DFT results

B8 aluminum arsenide, Ge dopant on an Al site (GeAl), 1 out of 24
functional: r²SCAN+rVV10
substitution energy: 1.3 eV

PbAt2 (C2/m), I dopant on an At site (IAt), 1 out of 24
functional: DFT (LDA)
substitution energy: -0.5 eV